HSE06 on r2SCAN geometries gives an O atom (bonded to 1 In, 1 Ga and 2 Zn; to 1 In, 1 Ga and 1 Zn without the defect; 3.50 Å from the defect) at interstitial H (charge +1; as a hydroxyl; nearest metals Zn at 2.5 Å, In at 2.6 Å, Zn at 2.6 Å, Ga at 2.7 Å and Zn at 2.9 Å) in low-density a-InGaZnO4 (ρ = 5.53 g/cm³) (remark: such values missed their lab check; a learned potential made the glass; the structure isn't a minimum in HSE06; includes a lasting rearrangement of the glass) a quadrupole coupling C_Q of ¹⁷O of -3.35 MHz.